Calculated properties

According to r2SCAN+U, Bi2NiO8Te (Cmmm) has a 11 component of the elastic stiffness tensor in Voigt notation of 285 GPa, a 12 component of the elastic stiffness tensor in Voigt notation of 17.4 GPa, a 13 component of the elastic stiffness tensor in Voigt notation of 166 GPa, a 22 component of the elastic stiffness tensor in Voigt notation of 318 GPa, a 23 component of the elastic stiffness tensor in Voigt notation of 66.3 GPa and a 33 component of the elastic stiffness tensor in Voigt notation of 273 GPa. According to DFT (r2SCAN), NiIr3Ge4 (Pm) has a 11 component of the elastic stiffness tensor in Voigt notation of 357 GPa, a 12 component of the elastic stiffness tensor in Voigt notation of 147 GPa, a 13 component of the elastic stiffness tensor in Voigt notation of 131 GPa, a 22 component of the elastic stiffness tensor in Voigt notation of 208 GPa, a 23 component of the elastic stiffness tensor in Voigt notation of 137 GPa and a 33 component of the elastic stiffness tensor in Voigt notation of 252 GPa.